Simulation summary

With DFT-r2SCAN, we obtain for Sc2CoAu (P4/mmm) a magnetic polarization J of 0.19 T and a spin polarization at the Fermi level of 39 %.
Calculations on TiPt6In (P4/mmm) with DFT-r2SCAN yield a Re εr at 633 nm wavelength of 11 and an imaginary part of the dielectric function at 633 nm of 38.
Calculations on Sr2CaPd2 (P4/mbm) with DFT-r2SCAN yield a plasma frequency ωp of 1.57 eV, a root-mean-square Fermi velocity of 3.50 ×10⁵ m/s, a product of resistivity and mean free path of 73.2 ×10⁻¹⁶ Ω m², a minimum unscreened plasma frequency of 1.50 eV, a highest plasma frequency ωp in any direction of 1.61 eV and an electrical resistivity times electron mean free path (ρ·λ) for transport along the best axis of 72.9 ×10⁻¹⁶ Ω m².
Calculations on tetragonal Ho2Ge2O7 with DFT-r2SCAN yield a formation energy of -2.9 eV atom⁻¹.
With DFT-r2SCAN, we obtain for Cu3Ag (R-3m) a Cu 3d contribution to N(EF) in states per eV per Cu atom of 0.094 and an Ag 4d contribution to N(EF) in states per eV per Ag atom of 0.044.
With r²SCAN+U, we obtain for LiSrPuCl6 (P-31c) a V/N of 28 Å³/atom.
With r²SCAN+rVV10 shifted to the HSE06 gap, we obtain for C20H19Br (Pc) a refractive index at 589 nm at 4° to the c axis of 1.75, a n (λ = 589 nm, E nearly ⊥ bc) of 1.91 and a refractive index along the b axis at 589 nm of 2.07.
With DFT-r2SCAN, we obtain for Sc5Rh4Sn (P4/mmm) a main component Vzz of the EFG tensor at Sn of -17.3 ×10²¹ V/m² and a tin electric field gradient (EFG) asymmetry parameter of 0.00.
With r²SCAN+U, we obtain for Co3Rh4O12 (Im-3) a magnetic moment at the Rh site of 0.37 μB and a magnetic moment at the O site of 0.10 μB.
Calculations on NH4Fe(HAsO4)2 (P-1) with DFT-HSE06 yield a theoretical direct gap Eg^dir of 3.73 eV.
With DFT-r2SCAN, we obtain for Pr3Pt3Sb4 (I-43d) an electronic density of states N(EF) with SO coupling of 0.50 per eV per atom.
With DFT-r2SCAN, we obtain for LaAuN (P4/nmm) a plasma frequency ωp of 3.96 eV, a root-mean-square Fermi velocity of 6.35 ×10⁵ m/s, a product of resistivity and mean free path of 22.3 ×10⁻¹⁶ Ω m², a minimum unscreened plasma frequency of 3.87 eV, a highest plasma frequency ωp in any direction of 4.14 eV and an electrical resistivity times electron mean free path (ρ·λ) for transport along the best axis of 17.1 ×10⁻¹⁶ Ω m².
With DFT-r2SCAN, we obtain for SrWN3 (C2/m) a density of states effective mass for electrons of 2.1 mₑ, an electron effective density of states (Nc) at 300 K of 7.9e+19 cm^-3, an energy of the next conduction band above the lowest one of 0.65 eV, a mh* of 1.9 mₑ, an effective hole mass for density of states calculations of 4.2 mₑ and a hole effective density of states (Nv) at 300 K of 2.2e+20 cm^-3.
Calculations on Mg3CuAg2 (P4/mmm) with DFT-r2SCAN yield a CIE 1976 lightness of 91, a CIE 1976 a* coordinate of -5, a b* coordinate in CIELAB colour space of -2 and a chroma (C*ab) of 5.
Calculations on NbV2Au2 (I4/mmm) with DFT-r2SCAN yield a C_abs/V of a small sphere in water (400–700 nm) of 11 μm²/μm³ and a C_abs/V of a small sphere in water (700–1350 nm) of 3.9 μm²/μm³.
Calculations on Ag3InTiSe4 (P-43m) with r²SCAN+rVV10 yield a theoretical band gap of 1.5 eV.